First-principles data

CdLiNaO2 [P3m1], under biaxial strain of +1.5% in the (11-20) plane; HSE06; computed energy gap: 2.4 eV
BRh2RuSc [P4/mmm]; OFR2; V/N: 14 Å^3/atom
Cs2H4Pd [P42/mnm], +3.6% axial strain along [001] at fixed cross-section; r2SCAN; mean nearest-neighbor separation: 2.084 Å; minimum first-shell coordination distance d_min of H: 1.649 Å; distance from H to its farthest first-shell neighbor: 1.651 Å
AuClINa [R3m]; WC; formation enthalpy: -0.8 eV/atom